DFT results

gas-phase dissociative electron attachment e⁻ + Hf(NMe2)3(O2CH) → Hf(NMe2)2(O2CH) + NMe2⁻ | PBE0-D3(BJ)//ωB97X-D3(BJ) (remark: not checked against measurements) | thermodynamic energy threshold E_thr at 0 K 3.65 eV
ZrO2 (zirconia) in Pca2_1, No. 29, polar orthorhombic structure with a > c > b, pulled along [001], all other stress components relaxed to zero | DFT (r2SCAN) | relative change in volume ΔV/V_0 under 8.8% tensile strain 4.1 % | relative change in volume ΔV/V_0 under 10% tensile strain 3.9 %
hydroxylated monoclinic HfO2(-111) surface (2.3 terminal OH/nm², 2.3 bridging OH/nm²), C atom (bonded to O and Co; C-O 1.16 Å, C-Co 1.73 Å) of intact adsorbed Co(CO)3(NO), at a coverage of 0.76/nm² | HSE06 ΔSCF on r2SCAN+rVV10 geometries (remark: not checked against measurements; a bond of the surface opens; less sure, as electrons probably drifted into a level that the hole pulls down) | binding-energy shift ΔE_b of the C 1s photoemission peak, taking C attached to both O and Co in gas-phase Co(CO)3(NO) as zero -1.70 eV
amorphous In-Zn mixed oxide with a molar In-to-Zn ratio of 1:3, O atom (bonded to 2 In and 2 Zn; 3.34 Å from the defect) at an O vacancy (charge +2; the missing O was bonded to 1 In and 3 Zn; nearest metals Zn at 2.1 Å, Zn at 2.1 Å, In at 2.5 Å, Zn at 2.8 Å and In at 3.3 Å) | DFT (r2SCAN) (remark: not checked against measurements; a learned potential made the glass; without the cell's charged background, about 0.2 eV higher per unit of positive charge; with the core hole its sign may differ) | initial-state ΔBE(O 1s) vs. the O mean in the defect-free film 0.29 eV | ΔE_B(O 1s, initial state) with respect to the same site in the defect-free cell 0.12 eV